{"formula": "C1 Si7", "sg": "P-43m, no. 215", "xc": "LDA", "V/N [A^3/atom]": 16.7}
{"formula": "Mg5 O6 Zn1", "sg": "C2/m, no. 12", "case": "(1 0 0) surface plane, 13.6 Å film", "xc": "PW91", "EA [eV]": 2.41}
{"formula": "GeSi11", "sg": "P3m1", "case": "P substituting for Si (site 3 of 11), 1 in 44", "xc": "PBEsol", "remark": "doubtful", "net magnetic moment of the simulation cell (spin only) [μ_B]": 0.332, "largest on-site spin moment [μ_B]": 0.015}
{"formula": "LaBiScAlO6", "sg": "R3", "xc": "LDA", "V/N [A^3/atom]": 11.7}
{"formula": "tetragonal BaO2", "sg": "I4/mmm", "case": "(001) surface, 6.9 Å film", "xc": "PBEsol", "computed band gap [eV]": 2.26}
{"formula": "Hf1 N3 Zr2", "sg": "I4/mmm, no. 139", "case": "(1 1 0) surface plane, 4.6 Å film", "xc": "r2SCAN", "remark": "doubtful: it includes the strain energy of another functional's geometry", "surface energy [J/m^2]": 1.63}
{"formula": "Co2 Fe2 Mn1 Ni7", "sg": "Pmmm, no. 47", "case": "Cu on the Ni site (site 2 of 5), 14.3% Cu", "xc": "PBE", "D(E) averaged from about 0.4 eV below to about 0.4 eV above EF [states/eV per atom]": 0.829, "spin polarization near EF [%]": -43.56, "net magnetic moment of the simulation cell (spin only) [μ_B]": 15.43, "largest on-site spin moment [μ_B]": 3.271}
{"formula": "Rb2CaSnCl5Br", "sg": "Amm2", "xc": "PET-OMat-S (machine-learned potential)", "ΔEf [eV per atom]": -1.93}
{"formula": "Al1 Ba1 Si1", "sg": "P-6m2, no. 187", "xc": "LDA", "D(E) averaged from about 0.4 eV below to about 0.4 eV above EF [states/eV per atom]": 0.564}
{"formula": "Cu1 F6 Sn1", "sg": "P-1, no. 2", "xc": "r2SCAN", "largest on-site spin moment [μ_B]": 0.805}
{"formula": "B1 niobium carbide", "case": "(0 0 1) surface plane, 4.5 Å film", "xc": "PBE", "D(E) averaged from about 0.2 eV below to about 0.2 eV above EF [states/eV per atom]": 0.366}
{"formula": "zirconium tetrabromide", "sg": "P2/c, no. 13", "xc": "PET-OMAD-S+D3(BJ) (machine-learned potential)", "ΔEf [eV per atom]": -1.65, "expt.": "ZrBr4 (Pa-3): formation enthalpy -760.7 kJ/mol, or -1.577 eV/atom (single crystal, 298.15 K, solution calorimetry)"}
{"formula": "Sb2 Se2 Te1", "sg": "R3m, no. 160", "case": "two-dimensional structure, 3 layers", "xc": "PBE+D3(BJ)", "cleaving energy [J/m^2]": 0.49}
{"formula": "ordered Sc0.5Ga0.5N", "sg": "R-3m, no. 166", "case": "Zn on the Ga site, under +1% of biaxial strain in the (0001) plane ({111} on the underlying cubic axes), 1 in 7", "xc": "WC", "remark": "doubtful: it includes the strain energy of another functional's geometry", "ΔE_sub [eV]": 1.24}
{"formula": "Al2 Cu1", "sg": "P-3m1, no. 164", "case": "(10-10) surface plane, 12.3 Å film", "xc": "r2SCAN", "remark": "doubtful", "D(E) averaged from about 0.2 eV below to about 0.2 eV above EF [states/eV per atom]": 0.316}
{"formula": "Cd1 Cu1 O6 Sn2", "sg": "R3, no. 146", "xc": "PBEsol", "a [angstrom]": 5.410, "c lattice constant [angstrom]": 14.31, "density [g cm⁻³]": 6.995, "avg. NN distance rNN [angstrom]": 2.074, "average bond length from Sn to its 6 closest atoms [angstrom]": 2.094}